Within r2SCAN, Sr<sub>3</sub>La(CN<sub>2</sub>)<sub>2</sub>F<sub>5</sub> [Cm, monoclinic] is found to have a nearest-neighbour bond length d(C–N) of 1.23 angstrom, a nearest-neighbour bond length d(La–F) of 2.44 angstrom and a nearest-neighbour bond length d(Sr–F) of 2.47 angstrom.

TiCu<sub>3</sub>Ga [Cmcm, orthorhombic] was studied in r2SCAN, where its interband imaginary permittivity ε″ at 0.5 eV equals 40, its interband imaginary permittivity ε″ at 0.75 eV equals 35, its interband imaginary permittivity ε″ at 1 eV equals 27, its interband imaginary permittivity ε″ at 1.25 eV equals 26, its interband imaginary permittivity ε″ at 1.5 eV equals 22 and its interband imaginary permittivity ε″ at 2 eV equals 16.

Within r2SCAN, YPt<sub>2</sub>In<sub>2</sub> [P4/nmm, tetragonal] is found to have a real part of the dielectric constant at a wavelength of 633 nm of -6.1 and an imaginary permittivity ε″ at 633 nm of 13.

NiSbF<sub>5</sub> [P-1, triclinic] was studied in HSE06, where its magnitude of the largest Ni magnetic moment within atomic spheres equals 1.75 Bohr magnetons.

CsAlP2SeS6 [C2] was studied in r2SCAN+rVV10 shifted to the HSE06 gap, where its refractive index along c* at a wavelength of 589 nm equals 2.16, its refractive index for 589 nm light polarised parallel to the b-axis equals 2.34 and its n<sub>a</sub>(589 nm) equals 2.40.

Sr<sub>8</sub>Rh<sub>3</sub>Ag<sub>2</sub> [Cmmm, orthorhombic] was studied in r2SCAN, where its main component V<sub>zz</sub> of the EFG tensor at Ag equals -0.32 ×10²¹ V/m² and its Ag-site field-gradient asymmetry parameter equals 0.28.

CaNi<sub>4</sub>Si<sub>4</sub> [I4/m, tetragonal] was studied in r2SCAN, where its C11 equals 201 GPa, its C12 equals 146 GPa, its C13 equals 54.6 GPa, its C33 equals 333 GPa, its C44 equals 45.7 GPa and its C66 equals 99.6 GPa.

Y2Ni5Si4 [Fmmm] was studied in r2SCAN, where its interband imaginary permittivity ε″ at 3 eV equals 11 and its interband imaginary permittivity ε″ at 5 eV equals 8.7.

sodium hexachlororhodate(III) [P-31c, trigonal] was studied in r2SCAN shifted to the HSE06 gap, where its refractive index in the long-wavelength limit equals 1.77, its high-frequency relative permittivity equals 3.13, its refractive index at a wavelength of 589 nm equals 1.82, its birefringence in the long-wavelength limit equals 0.018, its birefringence Δn at 589 nm equals 0.022 and its V-number equals 22.

ordered Na<sub>0.75</sub>Li<sub>0.25</sub>I [Cmmm, orthorhombic] was studied in r2SCAN+rVV10, where its m<sub>e</sub>* equals 0.30 m₀.

Within r2SCAN, beta-pyrochlore KOs<sub>2</sub>O<sub>6</sub> is found to have a wavelength of the dip in R(λ) of 520 nm and a reflectance R(λ<sub>dip</sub>) of 13 %.

Within r2SCAN+U, Na<sub>3</sub>Ca<sub>2</sub>MoO<sub>6</sub> [C2/m, monoclinic] is found to have a density-of-states mass of conduction electrons of 9.0 m₀, a N<sub>c</sub> at 300 K of 6.7e+20 per cm³, a separation between the lowest conduction band and the next one of the same spin of 0.01 eV, an effective mass of holes of 47 m₀, a m*<sub>DOS</sub>,h of 24 m₀ and a VB effective density of states at 300 K of 2.9e+21 per cm³.